uncovered Ru(0001) compared with a SiOCH surrogate, methylated amorphous SiO2 carrying 2.8 Si-bound CH3 and 1.4 OH per nm², initial uptake of bis(ethylcyclopentadienyl)ruthenium after the inhibitor hexamethyldisilazane (100 Pa; a layer with a one-molecule gap in each cell wherever it stays, which leaves SiOCH with none), at 10 Pa precursor by transition-state theory on optB88-vdW//r2SCAN+rVV10 (no better than guessing on published processes) (remark: r2SCAN+rVV10 missed its lab check on sticking probabilities; first steps on ideal surfaces, not a film's selectivity; one patch of a glass that a learned potential made; the slab may have a lower form; this approach missed its lab check on selectivity; uptake on Ru(0001) may be too high; uptake on SiOCH may be too high) => log10 of the uptake rate on Ru(0001) over that on SiOCH (250 °C) 14.7, log10 of the uptake rate on Ru(0001) over that on SiOCH (350 °C) 12.4